| Crystal | Case | Theory | Remark | Aluminum-27 A-tensor principal value closest to zero [MHz] | Intermediate-magnitude principal value of the ²⁷Al hyperfine tensor [MHz] | Largest-magnitude principal component of A(²⁷Al) [MHz] |
|---|---|---|---|---|---|---|
| sapphire (alumina) | Y_{Al}-Ga_{Al} complex, charge -1, spin 1/2, about C1 symmetry, nucleus: Al with 6 O at 1.70 to 2.05 Å, 3.82 Å from the atom with the most spin | HSE06 | this charge is never the stable one; the isotropic part lacks core polarization | 23.6 | 24.0 | 28.0 |